Relaxed structures from a DFT study of rock-salt MgO with 2 Be for Mg in 16 formula units; one quasi-random cell, (111) film at +1% biaxial strain

They can include metastable forms, forms that only their symmetry keeps from distorting, and reference structures, such as a clean host or a free molecule. Many lattices were held, and may come from another functional. Learned potentials proposed many of the starting structures, and made any amorphous part.

A crystal, started in the rock salt structure (2 Be, 14 Mg and 16 O atoms), loosely relaxed in PBEsol while clamped as a (111) film:
32
Lattice="4.1906 4.091 4.2074 4.2193 4.2078 -4.2451 -4.2292 4.2872 -4.2498" pbc="T T T"
Mg -0.083 6.452 -6.412
O 2.1 6.532 -6.363
Be 2.454 8.082 -6.018
O 2.09 8.406 -4.46
O -2.091 4.416 -4.303
O 4.127 6.325 -4.276
Mg 4.243 4.282 -4.219
O -0.192 6.314 -4.224
Mg 2.08 6.305 -4.238
Be -1.783 5.911 -3.811
O 4.109 4.204 -2.153
Mg 4.225 6.253 -2.218
O 2.039 6.359 -2.187
O 4.194 8.421 -2.197
Mg 2.083 8.474 -2.191
Mg 0.089 2.105 -2.105
O -0.165 4.202 -2.115
Mg 2.084 4.182 -2.113
Mg -0.013 6.365 -2.116
Mg 4.122 4.183 -0.096
Mg 6.304 6.242 -0.138
O -0.031 6.349 -0.075
O 4.192 6.286 -0.098
Mg 4.198 8.315 -0.102
O 6.249 8.358 -0.113
Mg 0.067 4.176 -0.001
O 2.071 4.344 -0.043
Mg 2.081 6.373 -0.049
O 2.125 2.085 1.946
O 6.283 6.219 1.896
Mg 2.093 4.179 2.003
O 4.199 4.161 2.041

A crystal, started in the rock salt structure (2 Be, 14 Mg and 16 O atoms), relaxed in PBEsol while clamped as a (111) film:
32
Lattice="4.1991 4.1456 4.1486 4.2221 4.2259 -4.2647 -4.232 4.269 -4.2302" pbc="T T T"
O 2.001 6.562 -6.338
O 0.089 8.469 -6.35
Be 1.683 8.127 -6.015
O 1.994 8.442 -4.45
O 2.102 4.286 -4.304
O -2.111 4.412 -4.255
O 4.121 6.363 -4.28
Mg 0.016 4.232 -4.215
O -0.217 6.33 -4.206
Mg 2.093 6.336 -4.238
Be -1.793 5.906 -3.777
O 2.086 6.404 -2.188
Mg 4.221 6.359 -2.232
Mg 2.066 8.518 -2.202
O 4.187 8.458 -2.231
Mg 4.073 10.504 -2.237
Mg 0.055 2.206 -2.081
Mg 2.101 4.206 -2.105
O 0.072 4.257 -2.144
Mg 0.001 6.33 -2.113
Mg 6.302 6.303 -0.173
Mg 0.033 4.204 -0.092
O 4.184 6.344 -0.115
O -0.045 6.381 -0.081
Mg 2.074 6.424 -0.055
Mg 0.016 0.087 -0.012
Mg 4.086 4.233 -0.007
O 2.087 4.393 -0.041
O 6.306 6.288 1.859
O 2.109 2.116 1.95
Mg 2.073 4.217 1.994
O 4.191 4.23 2.038
